Ga₂AlPAs₂ (space group No. 156); PBEsol+D3 (remark: doubtful: it includes the strain energy of another functional's geometry); E_f: -0.4 eV/atom